According to r2SCAN shifted to the HSE06 gap, Rb2Pb2Ge2O7 in P-3m1 has a RI at 589 nm (polarization ⊥ c) of 1.94 and a refractive index n in the crystallographic c direction at λ = 589 nm of 1.89.